ordered Zr0.5Ti0.5As in #186
functional: DFT-r2SCAN
electrical resistivity of a square nanowire 8 nm wide at room temperature (r2SCAN, with any SOC correction): 59.1 uOhm cm
electron transport relaxation time τ_tr at room temperature (Drude model, r2SCAN, incl. any SOC correction): 17.5 fs
electrical resistivity due to phonon scattering at 77 K in the Ziman approximation, using r2SCAN with any correction for spin-orbit interaction: 5.41 uOhm cm
plasma frequency (r2SCAN, with any SOC correction): 2.59 eV
d ln ρ_e-ph/dT at room temperature (r2SCAN, SOC-corrected where applicable): 0.374 % per K
resistivity along the most resistive direction divided by that along the least resistive (r²SCAN, any spin-orbit correction included): 1.54

Sc2GeAs in Cmcm
functional: DFT-r2SCAN
electrical resistivity of a square nanowire 8 nm wide at room temperature (r2SCAN, with any SOC correction): 38.0 uOhm cm
electron transport relaxation time τ_tr at room temperature (Drude model, r2SCAN, incl. any SOC correction): 16.7 fs
electrical resistivity due to phonon scattering at 77 K in the Ziman approximation, using r2SCAN with any correction for spin-orbit interaction: 4.60 uOhm cm
plasma frequency (r2SCAN, with any SOC correction): 2.92 eV
d ln ρ_e-ph/dT at room temperature (r2SCAN, SOC-corrected where applicable): 0.373 % per K
resistivity along the most resistive direction divided by that along the least resistive (r²SCAN, any spin-orbit correction included): 2.37